{"compound": "the Si vacancy on Si/W-terminated C11b WSi2(103)", "system": "ideal cut", "method": "r2SCAN", "remark": "not checked against measurements; this ideal face wouldn't be stable in equilibrium", "Vineyard prefactor for hopping across [010] [THz]": 150, "size of the imaginary frequency along the reaction coordinate at the transition state, jump across [010] [THz]": 4.3}